Compound; Space group; Functional; Formation energy [eV/atom]
CaCuMnP2; P3m1; r2SCAN+rVV10; -0.80